Computed values

cubic Nb₂AlMo [Fm3̄m]
functional: HSE06
D(E) averaged from about 0.2 eV below to about 0.2 eV above EF: 0.804 states/eV per atom
average Fermi velocity: 4.172 10⁵ m/s

KLaRu2O6 [C2/m]
functional: HSE06
maximum local spin moment: 1.374 Bohr magnetons

HTT La₂NiO₄, uniaxial strain ∥ [001]: +3%
functional: GGA-PBEsol
remark: not the ground state; doubtful
axial stress under uniaxial loading (tensile positive): 3.986 GPa

Mn5B2 [C2/c]
functional: HSE06
D(E) averaged from about 0.4 eV below to about 0.4 eV above EF: 0.324 states/eV per atom
spin polarization near the Fermi level: -22.19 %
maximum local spin moment: 3.533 Bohr magnetons

La2Sc4Bi2S [Cm]
functional: MACE-MPA-0 (machine-learned potential)
polycrystalline shear modulus in the Voigt-Reuss-Hill approximation: 17.75 GPa
E_Hill: 47.50 GPa
polycrystalline Poisson's ratio ν (Hill average): 0.338
polycrystalline longitudinal elastic wave velocity vl: 3.423 km s⁻¹
vt (polycrystal): 1.695 km s⁻¹
elastic Debye temperature θD: 188.6 K

orthorhombic Y₂Pt₁₀Cd₃Ga [Amm2]
functional: r²SCAN
cell volume per atom: 17 Å³/atom

famatinite (Cu₃SbS₄), uniaxial strain ∥ [001]: -0.5%
functional: PET-OMAD-S (machine-learned potential)
energy relative to the unstrained structure: 0.047 meV atom⁻¹
axial stress under uniaxial loading (tensile positive): -0.161 GPa

triclinic C₂₄H₂₂N₂O₄ [P1̄]
functional: r²SCAN+D3(BJ)
remark: doubtful: two programs disagree under rVV10
lattice constant b: 6.090 Å

tetragonal RhPt₅Ni₄ [P4/mmm]
functional: SOGGA
remark: doubtful
D(E) averaged from about 0.2 eV below to about 0.2 eV above EF: 1.688 states/eV per atom

Pd6Si [P4/mmm], at 6 GPa
functional: r²SCAN+SOC
cell volume per atom: 15 Å³/atom

rhombohedral ScPd₂Ga₄ [R3̄m], uniaxial strain ∥ [112̄0]: -2%
functional: HSE06
cell volume per atom: 17 Å³/atom

rhombohedral C₃GeSi₁₀ [R3m]
functional: SevenNet-l3i5 (machine-learned potential)
cell volume per atom: 16 Å³/atom

SrHfN2O8 [P-3]
functional: GGA-PBEsol
remark: without LO-TO splitting
ω_max(Γ): 1132 1/cm

Ti6CuGa2 [P-62m]
functional: MACE-MPA-0 (machine-learned potential)
C44: 58.47 GPa
polycrystalline Poisson's ratio ν (Hill average): 0.338
polycrystalline longitudinal elastic wave velocity vl: 5.434 km s⁻¹
vt (polycrystal): 2.689 km s⁻¹
elastic Debye temperature θD: 355.4 K

tetragonal Fe₃GaTl₂ [P4/mmm]
functional: GGA-PBEsol
C13: 83.36 GPa
C33: 117.5 GPa
C44: 34.73 GPa
polycrystalline Poisson's ratio ν (Hill average): 0.374
polycrystalline longitudinal elastic wave velocity vl: 3.457 km s⁻¹
vt (polycrystal): 1.553 km s⁻¹

CaIrO3-type gallium(III) oxide
functional: HSE06@PBE
calculated band gap: 3.0 eV
experiment: Ga2O3 (C2/m): band gap = 4.9 eV (bulk)

cubic AgHgF₃ [Pm3̄m]
functional: PET-OMat-S (machine-learned potential)
cell volume per atom: 19 Å³/atom

trigonal Cr₂S₃Se [P3m1], +1% isotropic strain within the (0001) plane
functional: r²SCAN+D3(BJ)
energy relative to the unstrained structure: 2.542 meV atom⁻¹
⟨σ∥⟩ (tension positive): 2.424 GPa

orthorhombic Ti₃WN₆ [Cmc2₁]
functional: PET-OMAD-S (machine-learned potential)
remark: without LO-TO splitting
ω_max(Γ): 934 1/cm

Li3SeH [Pm-3m], -0.5% biaxial strain in the (111) plane
functional: r²SCAN
energy relative to the unstrained structure: 0.319 meV atom⁻¹
⟨σ∥⟩ (tension positive): -0.591 GPa

tetragonal WRh₂ [I4/mmm]
functional: r²SCAN
C13: 188.2 GPa
C33: 455.7 GPa
C44: 161.1 GPa
polycrystalline Poisson's ratio ν (Hill average): 0.290
polycrystalline longitudinal elastic wave velocity vl: 5.574 km s⁻¹
vt (polycrystal): 3.034 km s⁻¹

monoclinic C₄MnNTe₅ [C2/c]
functional: r²SCAN+D3(BJ)
remark: doubtful
cell volume per atom: 24 Å³/atom

orthorhombic Mo₃B₄ [Immm]
functional: r²SCAN+rVV10
E_f: -0.4 eV atom⁻¹

2H beta-gallium selenide, uniaxial strain ∥ [0001]: +1%
functional: HSE06+BSE
median optical transition energy E_med: 4.827 eV